r2SCAN meta-GGA predicts that Nb12AlSi5C6 [P-62m] has an energy of mixing from Nb2AlC and Nb2SiC in the P63/mmc structure of 10.48 meV/atom.